Computed values

With r2SCAN ΔSCF on r2SCAN+rVV10 geometries, we obtain for a surface Co atom (bonded to 9 Co, and to Hf of the adsorbate; 0.2 Å below the adsorbate-free surface's top heavy atom) beside intact adsorbed HfBr4 on bare Co(0001) surface (adsorbed at an areal density of 1.19/nm²) (remark: its lab check passed, but had no case like this; about the mean of a spin-split line) a core-level Co 2p3/2 binding-energy shift (relative to the substrate's own line) of 0.13 eV, an initial-state part of the Co 2p3/2 shift (relative to the substrate's own line) of -0.07 eV and a final-state (screening) part of the Co 2p3/2 shift (relative to the substrate's own line) of 0.20 eV.